We ran r2SCAN on In5AlP5As in Cm and found that its lattice parameter a is 13.74 angstrom, its lattice constant b is 4.144 angstrom and its c is 11.74 angstrom.

When Si_Sn in antifluorite Ca2Sn (on 1 of 8 sublattice sites) is calculated with TASK, the theoretical largest gap near EF is 1.224 eV and the theoretical electronic gap between occupied and empty levels is 1.224 eV. As measured, undoped Ca2Sn (PbCl2 type, Pnma) has a band gap of 0.9 eV.

We ran WC on ScHfAg (001) in Pnma (12.0 Å thick film) and found that its work function Φ is 3.82 eV.

When As substituting for S (site 2 of 3) in Ag2CdGeS4 in Pmn21 (1 in 16) is calculated with PBEsol (remark: doubtful: the moment doesn't fit the electron count, so bands are partly filled on this k-mesh), the total spin magnetic moment of the cell is 0.778 Bohr magnetons and the largest local spin magnetic moment μ_spin is 0.187 Bohr magnetons.